Q: What does r2SCAN with spin–orbit coupling give for LuCuZrS₄ (Imma)?
A: The magnitude of the valence-band spin splitting is 0.00 meV, the linear-in-k valence-band spin-splitting parameter is 0.00 eV Å, the magnitude of the conduction-band spin splitting is 0.00 meV and the k-linear conduction-band spin-splitting coefficient is 0.00 eV Å.

Task: estimate the r2SCAN with spin–orbit coupling result for Cs₂CdCl₂F₂ (I4/mmm).
Answer: magnitude of the valence-band spin splitting 0.00 meV, linear-in-k valence-band spin-splitting parameter 0.00 eV Å, magnitude of the conduction-band spin splitting 0.00 meV and k-linear conduction-band spin-splitting coefficient 0.00 eV Å

Task: estimate the r2SCAN with spin–orbit coupling result for LiBi₃O₄Br₂ (Amm2).
Answer: magnitude of the valence-band spin splitting 7 meV, magnitude of the conduction-band spin splitting 210 meV and k-linear conduction-band spin-splitting coefficient 1.5 eV Å

Q: What does r2SCAN with spin–orbit coupling give for CsBiUO₆ (Imma)?
A: The magnitude of the valence-band spin splitting is 0.00 meV, the linear-in-k valence-band spin-splitting parameter is 0.00 eV Å, the magnitude of the conduction-band spin splitting is 0.00 meV and the k-linear conduction-band spin-splitting coefficient is 0.00 eV Å.

Task: estimate the r2SCAN with spin–orbit coupling result for KPdPaS₃ (Cmcm).
Answer: magnitude of the valence-band spin splitting 0.00 meV, linear-in-k valence-band spin-splitting parameter 0.00 eV Å, magnitude of the conduction-band spin splitting 0.00 meV and k-linear conduction-band spin-splitting coefficient 0.00 eV Å

Task: estimate the r2SCAN with spin–orbit coupling result for Cs2Se5 (C2/m).
Answer: magnitude of the valence-band spin splitting 0.00 meV, linear-in-k valence-band spin-splitting parameter 0.00 eV Å, magnitude of the conduction-band spin splitting 0.00 meV and k-linear conduction-band spin-splitting coefficient 0.00 eV Å

Task: estimate the r2SCAN with spin–orbit coupling result for CaAgAsO₄ (Cmcm).
Answer: magnitude of the valence-band spin splitting 0.00 meV, linear-in-k valence-band spin-splitting parameter 0.00 eV Å, magnitude of the conduction-band spin splitting 0.00 meV and k-linear conduction-band spin-splitting coefficient 0.00 eV Å

Task: estimate the r2SCAN with spin–orbit coupling result for MgZrNi2Bi2 (I-42d).
Answer: magnitude of the valence-band spin splitting 36 meV, linear-in-k valence-band spin-splitting parameter 0.57 eV Å and magnitude of the conduction-band spin splitting 12 meV

Task: estimate the r2SCAN with spin–orbit coupling result for Cs₃TlV₂O₈ (P3̄m1).
Answer: magnitude of the valence-band spin splitting 0.00 meV, linear-in-k valence-band spin-splitting parameter 0.00 eV Å, magnitude of the conduction-band spin splitting 0.00 meV and k-linear conduction-band spin-splitting coefficient 0.00 eV Å

Q: What does r2SCAN with spin–orbit coupling give for Rb₃BaMg₂Cl₉ (P3̄m1)?
A: The magnitude of the valence-band spin splitting is 0.00 meV, the linear-in-k valence-band spin-splitting parameter is 0.00 eV Å, the magnitude of the conduction-band spin splitting is 0.00 meV and the k-linear conduction-band spin-splitting coefficient is 0.00 eV Å.

Task: estimate the r2SCAN with spin–orbit coupling result for (PCl₄)(Cl₃) (P4̄2₁m).
Answer: magnitude of the valence-band spin splitting 19 meV, linear-in-k valence-band spin-splitting parameter 0.09 eV Å and magnitude of the conduction-band spin splitting 0.00 meV

Q: What does r2SCAN with spin–orbit coupling give for NH4CsCl2 (I41/amd)?
A: The magnitude of the valence-band spin splitting is 0.00 meV, the linear-in-k valence-band spin-splitting parameter is 0.00 eV Å, the magnitude of the conduction-band spin splitting is 0.00 meV and the k-linear conduction-band spin-splitting coefficient is 0.00 eV Å.